DFT results

r²SCAN run on bixbyite In₂O₃ finished: depth of the self-trapped hole's level = 1.11 eV, hole self-trapping energy = 0.34 eV
r²SCAN run on HoAlO3 in Pnma finished: depth of the self-trapped hole's level = 1.45 eV, hole self-trapping energy = 0.464 eV